Computed values

We ran HSE06-D3(BJ)//r²SCAN+rVV10 with a CCSD(T) cluster correction on the etch step (*O)Si(OH)3 + H2O(g) + H2O(g) → *OH + H2O(g) + Si(OH)4(g) (H2O breaking the last Si-O back bond, with a second H2O as the proton's relay; once the site has reacted with 2 H2O) on amorphous SiO2 with a surface OH density of 4.1 nm⁻² (Si center with Si-O distances of 1.61, 1.61, 1.63 and 1.65 Å before reaction, 1.63 Å bond cleaved, 1.45 nm² simulation cell) (remark: not checked against measurements; one patch of a glass that a learned potential made; one site of one small amorphous model; the surface is metastable, as it has a lower form) and found that its co-adsorption energy of the two reactant molecules (negative if bound) is -1.29 eV, its E(separated products) − E(separated reactants) is 0.76 eV, its energy change on forming the adsorbed products from the separated reactants is -0.69 eV and its energy change on desorption of both gaseous product molecules is 1.46 eV.